DFT results

Formula & System & Method & Mean length of its Ge-Ge bonds to the surface (before the kick) [Å] & Ge-Br bond length within the group (before the kick) [Å] & Total Bader charge of the group (before the kick) [e] \\
\hline
initially bare Ge(100), with buckled dimers (p(2×2)), then modified (added Br: 6.3 per nm²) & recoil ejection of GeBr from the surface, kick along the outward normal to the group GeBr as a whole, which has 3 Ge-Ge bonds to the surface and whose Ge lies 2.18 Å below the highest atom, 1.28 nm² cell at 0 K & r²SCAN & 2.47 & 2.31 & -0.01 \\